Simulation summary

[HSE06 hybrid DFT] CNVZr [R-3m], neutral missing C atom (Va_C), supercell size: 32 atoms, reference: pure elements (remark: doubtful: it includes the strain energy of another functional's geometry): defect formation enthalpy ΔHf = 0.16 eV